{"formula": "pristine rutile TiO2(110) after substitution of 2 F for each of 1.7 O/nm²", "case": "surface unit cell of 1.15 nm²", "xc": "r2SCAN+rVV10", "remark": "a rebuilt layer, which a real surface needn't reach; sensitive to the slab's thickness", "valence band edge of the top half of the slab, referenced to the vacuum level [eV]": -8.34, "CBM of the slab's upper half vs. vacuum [eV]": -5.78}
{"formula": "zinc-blende ZnS(110), with one H2S for each top Zn, a third of them split into SH and H", "case": "reaction S-H* + MoO2Cl2 → S-MoO2Cl* + HCl (first ligand exchange), 1.22 nm² cell", "xc": "ωB97M-V//r2SCAN+rVV10", "remark": "not checked against measurements; the reference surface relaxed to a lower form", "adsorption energy before reaction, E(adsorbed) − E(separated) [eV]": -0.88, "ΔE_rxn from the separated reactants to the separated products [eV]": -0.32, "overall reaction energy at the best site found, separated reactants to separated products [eV]": -0.41, "ΔE_rxn from the separated reactants to the adsorbed products, prior to desorption [eV]": -0.65, "product desorption energy [eV]": 0.33}
{"formula": "sapphire (Al2O3)", "case": "vacancy–Si defect pair (VAl–SiAl), charge +1, spin 3/2, about C3 symmetry, nucleus: Si with 6 O at 1.77 to 1.87 Å, part of the defect, 3.8 Å from the atom with the most spin", "xc": "DD-PBE0 on HSE06 geometries", "remark": "the ground state is unsure", "local spin population from Voronoi analysis [electrons]": 0.000}
{"formula": "a-Si3N4 with 4.3 NH2/nm² and 4.3 NH/nm²", "case": "MoO2Cl2 adsorbed on a full inhibitor layer of butyltrihydroxysilane (bound by Si(nBu)(OH)3 + NH2* → SiC4H11O3* + NH3; 3.4 per nm²), less one molecule per cell,, 1.16 nm² surface unit cell", "xc": "transition-state theory on r2SCAN+rVV10", "remark": "not checked against measurements; one patch of a glass that a learned potential made; the reference layer relaxed to a lower form; the slab has a lower form; with estimated vibrations", "k_B T² d ln k_des/dT for molecular desorption at 400 °C [eV]": 1.26, "log10(A_des / s⁻¹) for molecular desorption at 400 °C": 18.1, "log10 of the rate coefficient for molecular desorption in s⁻¹ at 250 °C": 6.0, "log10 of the rate coefficient for molecular desorption in s⁻¹ at 400 °C": 8.7, "log10 of the rate coefficient for molecular desorption in s⁻¹ at 550 °C": 10.4}
{"formula": "bare Ru(0001)", "case": "reaction Ru(dmpd)2 → C14H21Ru* + H* (by C-H scission; Ru(dmpd)2 = bis(2,4-dimethylpentadienyl)ruthenium) at a full inhibitor layer of acetylacetone (enol) (bound by Hacac → C5H7O2* + ½ H2; 2.5 per nm²), less one molecule per cell,, 1.57 nm² cell, gas at 10 Pa", "xc": "transition-state theory on optB88-vdW//r2SCAN+rVV10", "remark": "not checked against measurements; with estimated vibrations", "activation energy of the reaction from the adsorbed state, from the local Arrhenius slope at 250 °C [eV]": 0.69, "log10 of the forward rate constant from the adsorbed state (s⁻¹) at 250 °C": 5.7, "log10 of the back-reaction rate constant in s⁻¹ at 250 °C": 7.0, "log10 of the probability of reaction per gas-surface collision at 250 °C": -2.8}
{"formula": "OH-terminated α-cristobalite SiO2(101) bearing 4.9 single Si–OH groups per square nanometer", "case": "surface O atom (bonded to H and Si, and to Hf of the adsorbate; level with the adsorbate-free surface's top heavy atom) beside the adsorbed product of the step O-HfCl3* + iPrOH → O-HfCl2(OiPr)* + HCl (earlier: HfCl4 binds at O-H and loses Cl as HCl), adsorbate coverage of 0.61 per nm²", "xc": "PBEsol ΔSCF on r2SCAN+rVV10 geometries", "remark": "its lab check passed, but had no case like this; the product may have lower forms", "O 1s core-electron binding energy (CEBE) from the adsorbate-free substrate's vacuum level on a scale anchored to one measured line [eV]": 539.13, "O 1s CLS relative to the substrate component [eV]": 1.19}
{"formula": "gas-phase reaction Br2 → 2 Br", "xc": "a collision-limit estimate on ωB97M-V//PBE0-D3(BJ) with Lindemann falloff", "remark": "not checked against measurements", "log10(k_max / s⁻¹) at 300 °C in 100 Pa N2, with k_max an upper bound on the rate constant": -8.7}
{"formula": "addition channel of the gas-phase CrO2Cl2 + H2 reaction leading to Cr(OH)2Cl2", "xc": "r2SCAN-D4//ωB97X-D3(BJ)", "remark": "not checked against measurements", "activation enthalpy at 298 K relative to the separated reactants on the singlet surface [kJ mol⁻¹]": 113.4}
{"formula": "solid In(C17H32N3)(Me)2 (C17H32N3 has SMILES CCN(CC)C(=NC1CCCCC1)[N-]C1CCCCC1)", "case": "molecular solid, C2/c, 2 f.u. per primitive cell, assumed isostructural with the aluminum analogue", "xc": "PBE0-D4//rev-vdW-DF2", "remark": "the same calculation in rev-vdW-DF2 missed its lab check on differences between like compounds; the real compound may be bridged, and far less volatile", "energy of sublimation in the static-lattice approximation [kJ mol⁻¹]": 112.0, "ΔH_sub(298 K) estimated as ΔE_static − 2RT [kJ mol⁻¹]": 107.0, "van der Waals (D4) contribution to the static-lattice sublimation energy [kJ mol⁻¹]": 128.7}
{"formula": "gaseous RhBr(CO)3", "case": "name: bromotricarbonylrhodium", "xc": "binary-encounter-Bethe (BEB) theory on Hartree-Fock orbitals with an ωB97M-V threshold", "remark": "not checked against measurements; Hartree-Fock's electronic state may differ from DFT's", "total cross section for ionization by electron impact at 10 eV [Å²]": 0.166, "total cross section for ionization by electron impact at 12 eV [Å²]": 0.985, "total cross section for ionization by electron impact at 15 eV [Å²]": 2.70, "total cross section for ionization by electron impact at 20 eV [Å²]": 5.39, "total cross section for ionization by electron impact at 30 eV [Å²]": 10.3, "total cross section for ionization by electron impact at 50 eV [Å²]": 14.7}
{"formula": "ordered Hf0.5Zr0.5O2", "sg": "Pc, no. 7", "case": "H–vacancy defect pair (H_i–V_Zr), polar orthorhombic phase, Hf and Zr in alternate (001) planes, charge -3, C1 symmetry, atom: the defect's H, with 1 O as neighbours", "xc": "r²SCAN", "highest single-atom vibrational wavenumber with all other atoms frozen [1/cm]": 3604, "middle principal Einstein frequency of the atom with the rest of the lattice held fixed [1/cm]": 804, "ν̃_E (softest axis, all other atoms fixed) [1/cm]": 441}
{"formula": "wurtzite-type AlN with lutetium substituted on 8.33% of the cation sites", "case": "(0001) film, equibiaxial strain 0%, one SQS realization, cell contents Al44Lu4N48", "xc": "r2SCAN+rVV10", "volume per cation [Å³]": 21.61, "c/a ratio": 1.587, "mean u parameter": 0.3842, "σ_in-plane, mean (+ tensile, − compressive) [GPa]": 0.0}